hydroxylated α-Al2O3(0001) with a bridging OH density of 15.3 nm⁻², band of the O-H stretch of OH bonded to two Al (one mode per cell) at the reacting site after the step O-SiMe3* + Al2Me6 → O-Al2Me5* + SiMe4 (earlier: SiMe3(NMe2) binds at O-H and loses NMe2 as HNMe2), 1.4 nm² per periodic cell by DFT-PBEsol (remark: not checked against measurements; the product may have lower forms; rough, from few k-points) => infrared intensity (per cell, summed over both in-plane directions) 5.5 km/mol
cubic tantalum nitride (TaN) (Fm-3m, #225), unsupported 2.92-nm-thick nanosheet with (111) faces, made, conduction along [10-1] at 300 K, 23 layers of atoms, each face ending in tantalum by RPBE on rescaled r2SCAN geometries (remark: not checked against measurements) => ballistic conductance per width (Fermi level shifted by -0.2 eV) 35.1 G₀/nm, ballistic conductance per width (Fermi level shifted by -0.1 eV) 34.3 G₀/nm, ballistic conductance per width (Fermi level shifted by +0.1 eV) 35.1 G₀/nm, ballistic conductance per width (Fermi level shifted by +0.2 eV) 38.2 G₀/nm
Cu monomer on Al(111) with a quarter of the first-layer atoms replaced by Si by r2SCAN+rVV10 (remark: this method missed its lab check on metal adatoms; the added element's arrangement is assumed; one such structure, met by chance) => adsorption energy from the free atom, once it has entered or rearranged the surface -4.065 eV
amorphous In-Ga-Zn oxide (In:Ga:Zn = 2:3:1), O atom (neighbours Ga at 1.87 Å (which has 4 O), In at 2.09 Å (4 O), In at 2.15 Å (5 O); 2.56 Å from the defect) at an O vacancy with one H 3.0 Å away (charge 0; as H on metal; the missing O was bonded to 2 In, 1 Ga and 1 Zn; the metals nearest to the vacant site are In at 1.9 Å, In at 2.0 Å, In at 2.6 Å, In at 2.9 Å and In at 3.4 Å) by HSE06 on r2SCAN geometries (remark: not checked against measurements; a learned potential made the glass; the structure isn't a minimum in HSE06; this form is never the stable one in HSE06) => isotropic ¹⁷O hyperfine coupling -64.2 MHz, principal ¹⁷O hyperfine value (smallest in size) -49.8 MHz, principal ¹⁷O hyperfine value (middle in size) -49.9 MHz, principal ¹⁷O hyperfine value (largest in size) -92.8 MHz
m-ZrO2(-111) fluorinated to 18.0 F per nm², reaction Zr(OH)2* + 2 F* → Zr vacancy + ZrF2(OH)2(g) at a top Zr atom (originally bonded to 6 F; already out on the surface, 6.4 Å from its lattice site), restructured surface, 1.33 nm² supercell by r2SCAN+rVV10 (remark: not checked against measurements; a state may be metastable; includes a rearrangement of the surface; the surface has many rebuilt forms, and lower ones may exist; the surface is metastable, as it has a lower form) => desorption energy of the etch product 3.35 eV
breakup of surface-bound HCOOH into adsorbed HCO and OH fragments on the (111) face of rhodium already carrying 3.0 PF3 per square nanometer, slab cell with a surface area of 1.01 nm² by harmonic transition-state theory on optB88-vdW//rev-vdW-DF2 (remark: the same calculation in rev-vdW-DF2 missed its lab check on clean surfaces' barriers; the barrier may be too high, as the path starts above the reactants' lowest state; any barrier to entering the layer is left out) => log10 of the reaction probability per collision from the gas (300 °C, if the layer doesn't block it) -1.8
pristine (10-10) facet of β-phase Si3N4, surface N atom (bonded to 3 Si, and to Zr of the adsorbate; 0.3 Å below the adsorbate-free surface's top heavy atom) beside reacted ZrCl4 (split into Cl2Zr (on N and Si) and 2 × Cl (on Si)), areal coverage of 0.76 per square nanometer by HSE06 ΔSCF on r2SCAN+rVV10 geometries (remark: its lab check passed, but had no case like this; other products may be lower) => core-level N 1s binding energy (from the vacuum level of the adsorbate-free surface, calibrated to one measured line) 404.59 eV, core-level N 1s binding-energy shift (relative to the substrate's own line) 1.00 eV
Ta_W substitutional defect at the (114) symmetric [1-10]-tilt grain boundary in C11b WSi2, 1 solute atom per 0.82 nm² by RPBE (remark: not checked against measurements) => Rice-Wang change in the work of separation per solute atom (negative if embrittling) (solute at its most stable site on either fracture surface) -0.06 eV
a-Ga-Zn-O (cation ratio Ga:Zn = 5:1), mean spectrum of 8 random O atoms, non-defective cell, melt-quench realization 6, spectrum broadened by 1 eV, photon energies calibrated using the experimental ZnO peak by LAK with a full core hole on r2SCAN geometries (remark: not checked against measurements; a learned potential made the glass) => peak cross-section of the O K-edge absorption (the only peak) 1.09 Mb
polar orthorhombic hafnium oxide (Pca21, #29), (Zr(Hf)–V(O)) defect complex, charge +1, spin 1/2, on the O site with 3 Hf at a mean 2.10 Å, about C1 symmetry, nucleus: Hf with 6 O at 2.03 to 2.18 Å, 3.88 Å from the atom with the most spin by r2SCAN on HSE06 geometries (remark: the electron may be partly the host's own) => net spin on the atom (in its Voronoi cell) 0.181 electrons
uncovered (110) face of molybdenum, band of the Al-C stretch of CH3 bonded to Al and Mo (mixed with the Mo-C stretch of CH3 bonded to Al and Mo; one mode per cell) at the reacting site after the step AlHMe2 → AlMe2* + H*, 1.1 nm² per periodic cell by r2SCAN+rVV10 (remark: such values missed their lab check in r2SCAN+rVV10; the product may have lower forms) => harmonic wavenumber 467 cm-1, harmonic wavenumber with D in place of H 440 cm-1
GaAlAs2 (space group P-4m2) in which Te replaces 3.12% of the As atoms (6.8×10²⁰ cm⁻³), ordered alloy, neutral dopants in a periodic supercell, undoped r2SCAN lattice parameters, without SOC by LAK on r2SCAN geometries (remark: the same calculation in HSE06 missed its lab check; the sampled k-points may miss some valleys) => Fermi level above the valence band edge 2.187 eV, rise of the absorption edge 0.239 eV, optical effective mass of the electrons 0.354 m_e, unscreened plasma energy 1.63 eV
TiN(111) with a full NH adlayer extending the nitrogen sublattice, O atom (in CO2; bonded to C; accepting 2 H bonds from N) of reacted CO2 (turned into CHNO2 (with NH from the slab, on Ti)), areal coverage of 1.08 per square nanometer by PBEsol ΔSCF on r2SCAN+rVV10 geometries (remark: its lab check passed, but had no case like this; an idealized termination; other products may be lower) => core-level O 1s binding energy (from the Fermi level, calibrated to one measured line) 530.97 eV
the reaction SiCl2I2* → SiCl2I* + I* on Ni/Si-terminated NiSi(010) (axes b < a < c) by r2SCAN+rVV10//rev-vdW-DF2 (remark: not checked against measurements) => reaction energy (each species adsorbed separately) -1.69 eV
otherwise clean Ge(001)-2×1, reaction Ga(CH3)2* → GaCH3* + CH3* (decomposition of an adsorbed fragment; the group's CH3 moves to a surface Ge atom that is three or more bonds from its site, and its Ga atom bonds to a surface Ge atom that is two bonds from its site) at the two atoms of one dimer (Ge-Ga(CH3)2 and Ge-CH3), 2.56 nm² cell by r2SCAN+rVV10 => zero-point correction to the activation barrier -0.01 eV, zero-point correction to the reaction energy 0.04 eV
bare GaAs(110), etch step *GaBr + Br2(g) → *GaBr-Br + Br (on 1 As), where Br is shared with Ga (Br2 splitting its Br-Br bond; once the site has reacted with 1 Br2), 1.35 nm² cell by RPBE//r2SCAN+rVV10 (remark: not checked against measurements; a barrierless path may exist; a higher saddle may lie on the way; a lower path may exist; the molecule first splits at other atoms; the saddle covers only a later part of the step; the saddle covers only part of the step) => reverse barrier 0.28 eV